## a-SiO2 (1 OH per 6 Si, Si36O75H6 supercell), reaction Si-O + HBr → Si-Br + H-O of one molecule with one Si-O bond, single reaction site picked for a low TS: breaking bond 1.64 Å, first shell of attacked Si 4 O, first shell of leaving O 2 Si, angle at leaving atom 125°
PBE0-D3(BJ) on r2SCAN+rVV10 geometries results
remark: not checked against measurements; the glass is a bond-switching model
energy of the molecule beside the bond before it reacts (relative to the free gas and the empty glass): -0.51 eV

## the aqueous cleavage of the Si-O bond of Si(OSiH3)(OH)2-OH (a cluster model of SiO2) by H2PO4⁻, 3 further explicit waters, etchant at 1 mol/L, associative path
ωB97M-V/SMD//B3LYP-D4 results
remark: this method missed its lab check
Gibbs energy of the reactant complex relative to the separated reactants (25 °C): 7.3 kJ/mol
Gibbs energy of the first transition state relative to the separated reactants (Si-O forms, 25 °C): 38.5 kJ/mol
Gibbs energy of the first intermediate relative to the separated reactants (adduct, 25 °C): 32.9 kJ/mol
Gibbs energy of the second transition state relative to the separated reactants (H transfer, 25 °C): 47.0 kJ/mol
Gibbs energy of the second intermediate relative to the separated reactants (adduct, 25 °C): 42.8 kJ/mol
Gibbs energy of the third transition state relative to the separated reactants (Si-O breaks, 25 °C): 46.5 kJ/mol

## bixbyite diindium trioxide, magnesium–nitrogen complex (Mg_In–N_O), charge +1, spin 1/2, on the In site with 6 O at a mean 2.19 Å, about C1 symmetry, nucleus: Mg with 5 O at 2.02 to 2.12 Å and 1 N at 2.34 Å, part of the defect, 2.34 Å from the atom with the most spin
r2SCAN on HSE06 geometries results
quadrupole coupling eQVzz/h of ²⁵Mg: 11.2 MHz
net spin on the atom (in its Voronoi cell): 0.011 electrons

## zinc-blende gallium monophosphide (F-43m), mercury-for-gallium substitution, charge 0, spin 1/2, about Cs symmetry, nucleus: Hg with 4 P at 2.47 to 2.54 Å, part of the defect, 2.54 Å from the atom with the most spin
HSE06 results
remark: probably depends on the cell's size; sensitive to the k-mesh; the isotropic part lacks core polarization
isotropic ¹⁹⁹Hg hyperfine coupling a: -424 MHz
axial ¹⁹⁹Hg hyperfine coupling b (A∥ = a + 2b): 65.8 MHz

## PtSi (Pnma), (011) surface, MnP-type structure, axes b < a < c, 15.4 Å slab, relaxed in the 1×1 cell, cut between atomic planes 1.03 Å apart, with Si outermost on both sides, for the Si atom 1.84 Å below the outermost atom
r2SCAN results
remark: in r2SCAN the structure is unstable, or nearly so, even before it's strained
outward displacement from the bulk site: 0.13 Å
lateral displacement from the bulk site: 0.15 Å
Bader charge: 1.19 e
shortest Si-Pt distance: 2.42 Å

## amorphous SiO2 surface with F at an areal density of 4.1 atoms/nm², surface O atom (bonded to Si, and to Mo of the adsorbate; 0.4 Å below the adsorbate-free surface's top heavy atom) beside reacted Mo(NMe2)4 (inserted into a surface Si-O bond), adsorption density 0.69 nm⁻²
r2SCAN+rVV10 results
remark: one small patch, and a learned potential made the glass; the surface is metastable, as it has a lower form; other products may be lower
bond length O-Si: 1.55 Å
bond length O-Mo (to the adsorbate): 2.14 Å

## 4H-carborundum (P6_3mc), niobium-for-silicon substitution, 4H polytype, charge -1, spin 1, on the quasi-cubic site of Si, about C3v symmetry, nucleus: Si with 4 C at 1.83 to 1.90 Å, 3.13 Å from the atom with the most spin, mean of 6 alike
PBEsol on HSE06 geometries results
net spin on the atom (in its Voronoi cell): 0.021 electrons

## hydroxylated hexagonal La2O3(0001), with 10.0 OH per nm², reaction O-H* + HfCp(NMe2)3 → O-Hf(C5H5)(NMe2)2* + HNMe2 (first ligand exchange), 1.20 nm² cell
r2SCAN+rVV10 results
highest occupied level of the slab (after the step, with any gaseous product gone, relative to vacuum): -4.60 eV
lowest unoccupied level of the slab (after the step, with any gaseous product gone, relative to vacuum): -0.89 eV
change in the cell's outward dipole (after the step, with any gaseous product gone, from the surface before the step): -0.13 e Å

## ZrCl4 + HBr → ZrBrCl3 + HCl (gas-phase protonolysis)
ωB97X-D3(BJ) results
activation entropy at 298 K and 1 bar (from separated reactants, singlet path): -132.7 J/(mol K)
zero-point contribution to the activation enthalpy (from separated reactants, singlet path): -2.5 kJ/mol

## amorphous Ga-Zn-O with Ga:Zn = 2:1, O atom (neighbours Ga at 1.82 Å (which has 4 O), Ga at 1.83 Å (4 O), Zn at 2.02 Å (4 O); 2.28 Å from the defect) at an O vacancy (charge +2; the missing O was bonded to 3 Ga; nearest metals Ga at 2.3 Å, Ga at 2.4 Å, Ga at 2.7 Å, Zn at 2.9 Å and Ga at 3.1 Å)
LAK with a full core hole on r2SCAN geometries results
remark: such values missed their lab check; a learned potential made the glass; includes a lasting rearrangement of the glass
shift of the onset of the O K-edge absorption (relative to the same atom without the defect): -0.02 eV
shift of the centroid of the O K-edge absorption (relative to the same atom without the defect): -0.42 eV

## 6-layer stack of BN in Ab Bc Ab Ca Ab Bc stacking, bottom-up stacking notation, uppercase anions
optB86b-vdW results
remark: not checked against measurements
mean electrostatic potential at layer 2's atoms minus layer 1's (from the bottom): 156.9 mV
mean electrostatic potential at layer 3's atoms minus layer 2's (from the bottom): -138.6 mV
mean electrostatic potential at layer 4's atoms minus layer 3's (from the bottom): -140.9 mV
mean electrostatic potential at layer 5's atoms minus layer 4's (from the bottom): 139.5 mV
mean electrostatic potential at layer 6's atoms minus layer 5's (from the bottom): 117.8 mV

## otherwise clean GaAs(110), reaction Al(CH3)2* → AlCH3* + CH3* (decomposition of an adsorbed fragment; the group's CH3 moves to a surface Ga atom that is bonded to its site, and its Al atom bonds to a surface As atom that is two bonds from its site) at two bonded surface atoms (Ga-CH3 and As-Al(CH3)2), 1.35 nm² cell
ωB97M-V//r2SCAN+rVV10 results
remark: not checked against measurements; the initial surface has a lower form; the surface rearranged as it relaxed
reaction energy: 0.40 eV
reaction energy (to the product, at the best site found): 0.34 eV

## Al3Cu2 (P-3m1), free-standing 0.47 nm diameter [2-1-10] nanowire, 5 atoms per unit cell, composition Al3Cu2
RPBE on rescaled r2SCAN geometries results
remark: run without spin, though it may be magnetic
density of states at the Fermi level: 1.11 states/(eV atom)

## the aqueous cleavage of the Al-As bond of AlCl2(H2O)-AsH2 (a cluster model of AlAs) by HBr, 3 further explicit waters, etchant at 1 mol/L, its parts already together, direct path with no adduct
ωB97M-V/C-PCM//B3LYP-D4 results
remark: this method missed its lab check; the change with temperature is unreliable; another path, with a much lower barrier, may be taken instead; the metal has fewer neighbors than in many solids, so may react far more easily than its film; the metal may hold too few waters; ωB97M-V's barriers on metals are below measured ones
log10 of the Eyring rate per bond in s⁻¹ (80 °C, 1 mol/L of preassociated etchant): 6.7

## SiH2Cl adsorbed on Si-terminated IrSi(011) (axes b < a < c) precovered with 2.5 CH2CHCH2 per nm², 1.57 nm² surface supercell
rev-vdW-DF2 results
net Bader charge on the adsorbate: 0.45 e
work function change on adsorption: 0.11 eV
highest harmonic wavenumber of the adsorbate: 2124 cm-1

## hydroxylated m-HfO2(-111) surface with terminal OH, bridging OH and H2O coverages of 2.3, 2.3 and 2.3 nm⁻², intact adsorbed Mo(CO)6, adsorption density 0.76 nm⁻²
r2SCAN on r2SCAN+rVV10 geometries results
shift of the vacuum level by the adsorbate (relative to the adsorbate-free surface): -0.29 eV

## amorphous In-Ga oxide (In:Ga = 2:1), O atom (bonded to 4 In at 2.15 to 2.32 Å), defect-free, quenched sample 4
r2SCAN results
remark: such values missed their lab check; a learned potential made the glass
quadrupole coupling C_Q of ¹⁷O: -1.70 MHz
field-gradient asymmetry η: 0.70

## hydroxylated rutile SnO2(110) with 4.7 terminal OH and 4.7 bridging OH per nm², reaction O-H* + O-SnMe3* → (O)2SnMe2* + CH4 (later ligand exchange; following O-H* + SnMe4 → O-SnMe3* + CH4; the grafted Sn is bonded to one O of the surface), surface cell area 1.29 nm²
r2SCAN+rVV10 results
remark: sensitive to the slab's thickness
length of the new Sn-O bond in the product: 1.96 Å

## the reaction SiHCl3* → SiHCl2* + Cl* on Si-terminated C54-TiSi2(111) precovered with 3.7 N(CH3)2 per nm², 1.36 nm² cell
harmonic transition-state theory on rev-vdW-DF2 results
remark: this method missed its lab check on clean surfaces' barriers; the barrier may be too high, as the path starts above the reactants' lowest state; the surface itself rearranges; only an estimate, as no saddle converged
log10 of the forward rate constant in s⁻¹ (200 °C): -0.1
log10 of the forward rate constant in s⁻¹ (300 °C): 1.9
log10 of the forward rate constant in s⁻¹ (400 °C): 3.3
log10 of the reaction probability per collision from the gas (300 °C, if the layer doesn't block it): -11.0

## vapor-phase ligand metathesis of Ti(C2H5)2F2 with Zn(C2H5)2 giving Ti(C2H5)3F and Zn(C2H5)F
collision-limit rate theory on r2SCAN-D4//ωB97X-D3(BJ) results
remark: not checked against measurements; no saddle was found, and the real rate may be far lower
log10 of an upper bound on the rate constant in cm³ molecule⁻¹ s⁻¹ (100 °C, high-pressure limit): -24.7
log10 of an upper bound on the rate constant in cm³ molecule⁻¹ s⁻¹ (200 °C, high-pressure limit): -21.5
log10 of an upper bound on the rate constant in cm³ molecule⁻¹ s⁻¹ (300 °C, high-pressure limit): -19.3
log10 of an upper bound on the rate constant in cm³ molecule⁻¹ s⁻¹ (400 °C, high-pressure limit): -17.8

## fourth transition state in the aqueous cleavage of the Ge-O bond of GeF3-OSi(OH)3 (a cluster model of a silicate of Ge) by HCl, 3 further explicit waters, etchant at 1 mol/L, its parts already together, associative path; at this point: H transfer
ωB97M-V/SMD//B3LYP-D4 results
Ge-O Wiberg bond order (bond to the leaving group): 0.30
intrinsic atomic orbital charge on the central Ge: 1.69 e
intrinsic atomic orbital charge on the leaving O: -0.81 e

## the reaction cyclo[CH2CH2CH2CH2CH2CH2CH2CH]* → cyclo[CH2CH2CH2CH2CH2CH2CHCH]* + H* on Ir(100)
harmonic transition-state theory on rev-vdW-DF2 results
remark: this method missed its lab check on barriers
log10 of the forward rate constant in s⁻¹ (200 °C): 11.9
log10 of the forward rate constant in s⁻¹ (300 °C): 12.1
log10 of the forward rate constant in s⁻¹ (400 °C): 12.2
log10 of the backward rate constant in s⁻¹ (300 °C, per site at unit coverages): 4.9

## amorphous In-Zn oxide (In:Zn = 1:1), O atom (bonded to 3 In and 1 Zn; 2.14 Å from the defect) at an O vacancy (charge +2; the missing O was bonded to 3 In and 1 Zn; nearest metals In at 2.0 Å, Zn at 2.2 Å, In at 2.4 Å, In at 2.5 Å and In at 3.5 Å)
r2SCAN results
remark: not checked against measurements; a learned potential made the glass; without the cell's charged background, about 0.2 eV higher per unit of positive charge; with the core hole its sign may differ
initial-state O 1s binding-energy shift (relative to its element's mean in the defect-free film): 0.17 eV
initial-state O 1s binding-energy shift (relative to the same atom without the defect): 0.12 eV

## CH3(ads) on Si-terminated t-MoSi2(112) (Cl precoverage = 8.1 nm⁻²), 1.24 nm² surface supercell
rev-vdW-DF2 results
remark: this method missed its lab check on clean surfaces; the surface itself rearranges; the layer rearranges into a higher form than its reference, and a lower one may exist; the layer has a lower arrangement that the search missed; may include a further rebuilding of the surface
adsorption energy (negative if bound): -1.84 eV
change in adsorption energy from the clean surface (positive if weaker): 1.00 eV

## C (carbon) (Fd-3m), beryllium–silicon complex (Be_C–Si_C), charge -1, spin 1/2, about C3v symmetry, nucleus: C with 4 C at 1.54 to 1.56 Å, 4.23 Å from the atom with the most spin, mean of 3 alike
HSE06 results
isotropic ¹³C hyperfine coupling a: 7.65 MHz
axial ¹³C hyperfine coupling b (A∥ = a + 2b): 0.63 MHz
net spin on the atom (in its Voronoi cell): 0.004 electrons
net s spin on the atom (in its PAW sphere): 0.001 electrons
net p spin on the atom (in its PAW sphere): 0.002 electrons

## copper substituted on an Si site at the coincidence interface of tetragonal WSi2(110) with Si-terminated 3C-polytype SiC(111), areal solute density 1/0.71 nm⁻², commensurate 4:9 surface cells, θ = 0.2°, ε(SiC) = -1.7%, -2.5%
r2SCAN results
remark: not checked against measurements; an idealized interface, with no sites tried inside the SiC
free-surface segregation energy from a substitutional site in bulk WSi2 (negative if bound) (solute on the WSi2 fracture surface): -0.43 eV

## TiC (titanium(IV) carbide) (Fm-3m), N trapped at a vacancy of Ti
r2SCAN results
remark: not checked against measurements; the lowest interstitial has a host atom off its site, which may take a high barrier to reach; in the undisturbed crystal it would dissolve less, bind to vacancies much more strongly and perhaps move faster; the lone vacancy reconstructs, with host C displaced off the lattice sites
log10 of the vacancies per host atom needed to trap half of the N (100 °C): -45.4
log10 of the vacancies per host atom needed to trap half of the N (400 °C): -24.8
log10 of the vacancies per host atom needed to trap half of the N (800 °C): -15.3

## ZnInGaO4 (IGZO) (R3m), bromine-for-oxygen substitution, ordered model, O site coordinated by 1 Ga and 3 Zn, charge state +1
r2SCAN + T-matrix results
remark: not checked against measurements; the defect's scattering is probably a little low; a charged defect's resonance can depend on the cell's size; the real, disordered material conducts heat much less well
lowest resonant phonon-scattering frequency (sharp or broad, from the scattering phase shifts): 2.1 THz

## tetragonal germanium(IV) oxide, nickel-for-germanium substitution, charge -1, spin 1/2, about D2h symmetry, nucleus: O with 3 Ge at 1.86 to 1.89 Å, 4.38 Å from the atom with the most spin, mean of 2 alike
DD-PBE0 on HSE06 geometries results
isotropic ¹⁷O hyperfine coupling a: -9.20 MHz
axial ¹⁷O hyperfine coupling b (A∥ = a + 2b): -1.13 MHz
quadrupole coupling eQVzz/h of ¹⁷O: 7.78 MHz
net spin on the atom (in its Voronoi cell): 0.006 electrons

## (110)-oriented silicon with H termination (1 H per surface Si), reaction Si-H* + InMe3 → Si-InMe2* + CH4 (ligand exchange on a hydrogen-ended surface), 1.25 nm² surface cell
transition-state theory on r2SCAN+rVV10 results
remark: not checked against measurements
log10 of the rate of crossing the barrier in s⁻¹ (from the gas at 1 Torr, per free site, 100 °C): -10.7
log10 of the rate of crossing the barrier in s⁻¹ (from the gas at 1 Torr, per free site, 200 °C): -8.5
log10 of the rate of crossing the barrier in s⁻¹ (from the gas at 1 Torr, per free site, 300 °C): -6.9
log10 of the rate of crossing the barrier in s⁻¹ (from the gas at 1 Torr, per free site, 400 °C): -5.8
log10 of the rate constant of crossing the barrier in s⁻¹ (from the adsorbed state, 100 °C): -3.6
log10 of the rate constant of crossing the barrier in s⁻¹ (from the adsorbed state, 200 °C): -0.2

## Mo3Si (Pm-3n), dissolved Nb, rich limits set by the pure elements or spontaneous vacancies, ignoring other compounds
optB86b-vdW on r2SCAN geometries results
remark: the same calculation in r2SCAN missed its lab check
equilibrium activation energy of diffusion by Mo vacancies, from its most stable site (Mo-rich): 5.23 eV
equilibrium activation energy of diffusion by Mo vacancies, from its most stable site (Si-rich): 4.82 eV

## Al(CH3)Cl2 on Al/Cu-terminated θ-CuAl2(101)
rev-vdW-DF2 results
zero-point energy change on adsorption: 0.01 eV
net Bader charge on the adsorbate: -0.31 e
work function change on adsorption (one adsorbate per 1.41 nm²): 0.01 eV
highest harmonic wavenumber of the adsorbate: 3012 cm-1